Compound; Case; Method; Remark; Result
MgIn on Si(111); -; r²SCAN with HSE06 band edges; this method failed its lab check; "Schottky barrier Φn 0.64 eV; Schottky barrier Φp 0.48 eV"
a-SiO2/largely crystalline HfO2 with a layer of (Ho,Ge)Ox, Ho:Ge = 75:25; -; r²SCAN; a learned potential made the glass; "Vt shift -0.332 V; extra thickness 2.539 Å; formation energy E_f per cation (crystalline oxide reference) 0.047 eV"
CaTi/a-SiO2 interface; -; r²SCAN; a learned potential made the glass; "effective workfunction Φ_eff 3.031 eV; work function Φ of the detached electrode 2.736 eV"
WSe2 monolayer supported on Ti(0001); -; r²SCAN+rVV10; -; "unrelaxed work of separation W_sep 1.491 J m⁻²; interlayer distance 2.388 Å; contact work function 4.659 eV; shift of the vacuum level caused by the 2D overlayer -0.455 eV"
Hf5Ga3 on 4H-SiC(000-1); -; r²SCAN with HSE06 band edges; this method failed its lab check; "Schottky barrier Φn 1.02 eV; Schottky barrier Φp 2.12 eV"
PdHg(111) on CaO(100); -; r²SCAN+rVV10; -; "shortest nearest-neighbor distance across the interface 2.30 Å; interfacial dipole shift 1.76 eV"
Rh(111) on N-ended MoN(11−20) (δ-MoN structure); -; r²SCAN+rVV10; -; "interfacial cleavage energy 2.53 J m⁻²; adhesion energy Wad (capped at twice the metal's surface energy) 2.53 J m⁻²; contact angle θ 93 °; interfacial distance 0.99 Å"
NdCd(110) contact on Na2PtO2(001); -; r²SCAN+rVV10 with HSE06 band edges; "this method failed a lab check: a barrier's change between two metals on one substrate; 4f levels left out"; "Schottky barrier Φn 0.50 eV; Schottky barrier Φp 2.69 eV"
crystalline Mo3WC4 on amorphous ZrO2 with 2 O/nm² between them; -; r²SCAN; a learned potential made the glass; "work function Φ of the detached electrode 5.280 eV; unrelaxed work of separation 2.468 J m⁻²"
AlxGa1−xP (x = 0.125)/AlP heterojunction on a (001) AlP0.9375Sb0.0625 substrate; -; HSE06+SOC; -; "band offset CBM(AlP) − CBM(Al0.125Ga0.875P) -0.442 eV; band offset VBM(Al0.125Ga0.875P) − VBM(AlP) 0.554 eV; calculated band gap of Al0.125Ga0.875P 2.060 eV; calculated band gap of AlP 2.173 eV"
Sn(100) on LiNbO3(11−20) (lithium niobate type); -; r²SCAN+rVV10; this method failed a lab check: a work of adhesion's change between two substrates; "interfacial cleavage energy 0.37 J m⁻²; adhesion energy Wad (capped at twice the metal's surface energy) 0.37 J m⁻²; contact angle θ 112 °"
crystalline Hf3TiN4 on amorphous HfO2 with 2 O/nm² between them; -; r²SCAN; a learned potential made the glass; "work function Φ of the detached electrode 4.778 eV; unrelaxed work of separation 4.417 J m⁻²"
NiAs(10-10) on ferroelectric orthorhombic HfO2(110); -; r²SCAN+rVV10; this method failed a lab check: work of separation; work of separation (WoS) 0.82 J m⁻²
CaF2(110) on Rh(110); -; r²SCAN+rVV10; this method missed its lab check; out-of-plane electronic dielectric constant of the film 2.21
ZnP2(001)/SrBr2(001); -; r²SCAN+rVV10 with HSE06 band edges; -; "band offset VBM(ZnP2) − VBM(SrBr2) 2.16 eV; band offset CBM(ZnP2) − CBM(SrBr2) -1.22 eV"
S_P at the TiN(001)/InP(001) interface; impurity sheet density 1.43×10¹⁴ cm⁻²; r²SCAN; "an idealized interface; this method failed its lab check on Si and Ge"; "energy difference ΔE (P site in the bulk-like region of InP minus main interfacial site) 1.35 eV; relative energy ΔE (substituting for P in InP atomic layer 7, main interface site = 0) 1.23 eV; energy on the P site in the third InP atomic layer relative to the main interface site 0.77 eV; ΔE vs. main interface site (P site, InP atomic layer 1) 0.00 eV"